At the LDA level, westerveldite (FeAs) (at 10 GPa) shows a maximum spin magnetic moment on a single atom of 0.729 Bohr magnetons. Experimentally, FeAs (MnP type, Pnma) at ambient pressure has an ordered moment of 0.5 μB (for Fe, double-helical magnetic order).

According to r²SCAN+D3(BJ), PtZrS4 (P2/m) (+1.5% biaxial strain in the (100) plane) has an atomic volume of 20.9 Å³ per atom.

At the AM05 level, BiCd2Cl (R-3m) shows a density of electronic states g(E) within roughly 0.2 eV on either side of the Fermi level of 0.316 states/eV per atom and a Fermi velocity averaged over the Fermi surface of 7.203 10⁵ m/s.

According to r²SCAN, WTiO5 (I4mm) has an atomic volume of 17.3 Å³ per atom.